DFT results

Sc3FeIn3Ge2(10-10) surface (P-62m), thickness t = 6.1 Å
functional: r2SCAN+SOC
remark: doubtful: it includes the strain energy of another functional's geometry
surface energy: 0.9 J/m2

AgCu9(1 1 0) surface (Pmmm), thickness t = 6.3 Å
functional: r2SCAN-L
remark: doubtful: it includes the strain energy of another functional's geometry
surface energy: 1.2 J/m2

SrAuSn2(0 0 1) surface (Cmcm), thickness t = 4.6 Å
functional: PET-MAD-S 1.6 (machine-learned potential)
surface energy: 0.6 J/m2

SrMg2In6(1 0 0) surface (Immm), thickness t = 6.7 Å
functional: r2SCAN+SOC
remark: doubtful: it includes the strain energy of another functional's geometry
surface energy: 0.7 J/m2

PrFeSi(1 0 0) surface (P4/nmm), thickness t = 4.0 Å
functional: PBEsol+SOC
remark: doubtful
surface energy: 1.5 J/m2

MnBiO4 (Cmmm), (010) surface, 6.7 Å film
functional: DFT-PBEsol
surface energy: 0.6 J/m2

La2Sc(10-10) surface (R32), thickness t = 7.1 Å
functional: r2SCAN+SOC
remark: doubtful: it includes the strain energy of another functional's geometry
surface energy: 0.9 J/m2

Heusler ZrNi2Ga(1 1 0) surface (Fm-3m), thickness t = 10.7 Å
functional: rev-vdW-DF2
remark: doubtful: it includes the strain energy of another functional's geometry
surface energy: 1.8 J/m2

MoNi2Al(1 1 0) surface (P4/mmm), thickness t = 3.8 Å
functional: MS-B86bl
remark: doubtful: it includes the strain energy of another functional's geometry
surface energy: 2.1 J/m2

K4InBr5 (I4/m), (001) surface, 13.1 Å film
functional: MACE-MPA-0 (machine-learned potential)
surface energy: 0.1 J/m2

PtCu4(1 1 0) surface (I4/mmm), thickness t = 3.9 Å
functional: DFT-HSE06
remark: doubtful: it includes the strain energy of another functional's geometry
surface energy: 1.6 J/m2

SrRuIrSi2 (I-4m2), (100) surface, 8.3 Å film
functional: HSEsol
remark: doubtful: it includes the strain energy of another functional's geometry
surface energy: 2.1 J/m2

RbZnP (P63/mmc), (11-20) surface, 4.1 Å film
functional: DFT-PBEsol
surface energy: 0.4 J/m2

Ca6PdBi2(10-10) surface (P-62m), thickness t = 21.7 Å
functional: PET-OMat-S (machine-learned potential)
surface energy: 0.4 J/m2

CaIrFeGe2 (I-4m2), (100) surface, 8.1 Å film
functional: DFT-r2SCAN
remark: doubtful: it includes the strain energy of another functional's geometry
surface energy: 1.2 J/m2

Zr2O(0 0 1) surface (P42/mnm), thickness t = 9.8 Å
functional: DFT-PBEsol
surface energy: 1.9 J/m2